First-principles data

When BaSeS (space group No. 9) is calculated with PBE, the mean atomic volume is 32.0 Å³ per atom.
We ran vdW-DF-cx on the (11-20) face of Al₂PAs (space group No. 160) (slab thickness = 11.8 Å) and found that its ionization potential (IP) is 5.39 eV.
We ran PBE on the (001) face of Ta₂Mo (space group No. 69) (slab thickness = 13.6 Å) and found that its surface energy γ is 2.50 J/m².
When TiSiO4 (space group C2/m) is calculated with r2SCAN, the ΔEf is -3.02 eV per atom.
We ran r2SCAN on MgZn₃SnSiO₈ (space group No. 160) and found that its mean atomic volume is 10.6 Å³ per atom.
When the (010) face of YSc₂InAlN₅ (space group No. 44) (slab thickness = 4.6 Å) is calculated with PBEsol, the surface energy γ is 0.98 J/m².
We ran LAK on Ta₄Nb₂N₃ (space group No. 12) (remark: doubtful: it includes the strain energy of another functional's geometry) and found that its ΔEf is -0.97 eV per atom.
We ran r2SCAN on the (010) face of SnPbSi₄Ge₆ (space group No. 8) (slab thickness = 18.3 Å) and found that its E_vac − EF is 4.80 eV.
When neutral antisite boron on the ruthenium sublattice (site 2 of 2) in OsRu₃B₈ (space group No. 38) (supercell of 36 atoms) is calculated with LDA, the DOS near EF (about ±0.4 eV) is 0.234 states/eV per atom.
We ran PBE on a neutral vacancy on the oxygen sublattice (next to 3 Ga and 1 Sc) in Sc₂Ga₂SiO₈ (space group No. 12) (39-atom host supercell, chemical potentials taken from the elemental phases) (remark: doubtful: it includes the strain energy of another functional's geometry) and found that its defect formation enthalpy ΔHf is 4.47 eV.
We ran LDA on the (010) face of aluminum niobate (space group No. 65) (slab thickness = 9.7 Å) and found that its E_vac − E_CBM is 5.94 eV.
We ran PBE on the (11-20) surface of CdAl2HfO6 (space group P-3m1) (6.8 Å film) and found that its E_vac − E_CBM is 3.30 eV.
We ran r2SCAN on the (11-20) surface of wurtzite CdO (space group P63mc) (5.5 Å film) and found that its surface energy γ is 0.97 J/m². When CdO (Fm-3m) is measured, the mean surface energy is 0.5 J/m² (rough surface enthalpy from heat of dissolution of powder, heat of solution calorimetry).
When the (110) surface of NiCuSe2S2 (space group P2/m) (11.6 Å film) is calculated with PBEsol, the ⟨dNN⟩ is 2.269 Å, the height difference between the highest and lowest nuclei in the film is 10.07 Å and the minimum interatomic distance is 2.114 Å.
We ran r2SCAN on a neutral vacancy on the oxygen sublattice in orthorhombic Li₂NiO₂ (supercell of 45 atoms) and found that its average outward relaxation of the first-neighbor shell around the defect is 0.038 Å and its maximum change in position of a host atom is 0.170 Å.
We ran PBE on InAlGa2O6 (space group R3) and found that its electron effective mass is 0.25 m₀.
When neutral antisite sulfur on the selenium sublattice in Ge₂SSe (space group No. 8) (36-atom host supercell, chemical potentials taken from the elemental phases) is calculated with MACE-MPA-0 (machine-learned potential), the defect formation enthalpy ΔHf is 0.00 eV.
We ran PBEsol on Al substituting for Sn in SnSi3 (space group R3m) (1 in 7) and found that its substitution energy E_sub is 0.14 eV.
We ran r2SCAN on a neutral vacancy on the selenium sublattice in SnWS₂TeSe (space group No. 156) (24-atom host supercell, chemical potentials taken from the elemental phases) (remark: doubtful: it includes the strain energy of another functional's geometry) and found that its defect formation enthalpy ΔHf is 0.75 eV.
When GeSnSi₂O₈ (space group No. 143) is calculated with PBEsol, the electron effective mass is 0.58 m₀.
When the (100) face of beta-mercury (space group No. 139) (slab thickness = 13.3 Å) is calculated with LDA (remark: doubtful: it includes the strain energy of another functional's geometry), the surface energy γ is 0.52 J/m².
When a chlorine-for-oxygen substitution (site 3 of 3) in a sheet of SbAsO₄ (site fraction 1/16) is calculated with r2SCAN, the a-axis lattice constant is 5.367 Å, the length of lattice vector b is 6.923 Å, the geometric thickness (center to center of the outermost atoms) is 3.292 Å, the mean dopant–nearest-neighbour distance is 2.456 Å and the change in the in-plane area per atom is 9.610 %.
When the (11-20) surface of MgZnO2 (space group P3m1) (8.2 Å film) is calculated with PBE+D3(BJ), the ionization potential (IP) is 5.73 eV.
When CSi3 (space group P-4m2) is calculated with PBEsol, the a-axis lattice constant is 3.410 Å and the c-axis length is 5.011 Å.
When KRbAgAlF6 (space group F-43m) is calculated with r²SCAN+D3(BJ) (remark: doubtful: it includes the strain energy of another functional's geometry), the ΔEf is -3.08 eV per atom.
When the (100) face of TaVO₅ (space group No. 31) (slab thickness = 5.6 Å) is calculated with PET-OMAD-S (machine-learned potential), the surface energy γ is 0.58 J/m².
When the (11-20) face of CuPt-ordered Ga₂PAs (slab thickness = 6.0 Å) is calculated with PET-OMat-S (machine-learned potential), the surface energy γ is 0.66 J/m².
We ran PBEsol on L10 CoNi and found that its net spin moment is 1.16 Bohr magnetons per atom. As measured, Co0.5Ni0.5 (alloy, Fm-3m) has a saturation moment per atom of 1.14 μB.
We ran PBEsol on MgZnSiO₄ (space group No. 24) and found that its a-axis lattice constant is 6.514 Å, its length of lattice vector b is 6.830 Å and its c-axis length is 7.132 Å.
We ran PBE on a calcium-for-lithium substitution in LiC (space group No. 71) (site fraction 1/16) (remark: doubtful: it includes the strain energy of another functional's geometry) and found that its substitution energy E_sub is 0.99 eV.
We ran PBE on the (001) face of ZrNb (space group No. 11) (slab thickness = 5.7 Å) (remark: doubtful: it includes the strain energy of another functional's geometry) and found that its surface energy γ is 1.68 J/m².
We ran PET-OMat-S+D3(BJ) (machine-learned potential) on Nb substituting for Sn in SnPtS2Se2 (space group P3m1) (1 in 4) and found that its substitution energy E_sub is -0.93 eV.